Calculated properties

Calculations on aqueous [Ru(C3H3O4)(H2O)4]⁺ (octahedral, singlet, ligand bound by 2 carboxyl O, protonated at carboxyl O; ligand, in any protonation state: malonate) with ωB97M-V/SMD//B3LYP-D4 with no outer waters yield an intrinsic atomic orbital charge on Ru of 0.92 e, an intrinsic atomic orbital charge on the malonate ligand of -0.58 e, a mean intrinsic atomic orbital charge per water ligand of 0.17 e and an intrinsic atomic orbital charge on the most positive H of 0.440 e.
With r2SCAN+rVV10, we obtain for the reaction O-H* + InMe3 → O-InMe2* + CH4 (first ligand exchange) on α-cristobalite SiO<sub>2</sub>(101) bearing 2.4 OSiMe3 groups and 2.4 OH groups per nm² (cell area 1.63 nm²) (remark: not checked against measurements) an adsorption energy before reaction (negative if bound) of -0.72 eV, a reaction energy (from the separated reactants to the separated products) of -1.20 eV, a reaction energy (from the separated reactants to the separated products, at the best site found) of -1.57 eV, a reaction energy (from the separated reactants to the adsorbed products, before desorption) of -1.44 eV and a desorption energy of the gaseous product of 0.24 eV.
With DFT-r2SCAN, we obtain for Mn at the (20-21)[1-210] symmetric tilt grain boundary in hcp Ru (substituting for Ru, 1.39 solute atoms per nm²) a shortest Mn-Ru distance of 2.70 Å, a Bader charge of the Mn solute of 0.76 e, an expansion normal to the boundary, relative to the clean one of 0.01 Å and a magnetic moment of the Mn solute of 3.59 μB.
Calculations on a Ga dangling bond (backed by three As) with Ge in place of the Ga near the interface of Al2O3 on In0.5Ga0.5As(110) (interface 2: lower (110) face of In<sub>0.5</sub>Ga<sub>0.5</sub>As abutting Al<sub>2</sub>O<sub>3</sub>, 0.8 Å into In<sub>0.5</sub>Ga<sub>0.5</sub>As) with DFT-HSE06 (remark: one site in one model) yield a net spin moment (charge state +2) of 0.00 μB, a length of the Ge atom's shortest bond, to As (charge state +2) of 2.389 Å and an intrinsic atomic orbital (IAO) charge of the Ge atom (charge state +2) of 0.37 e.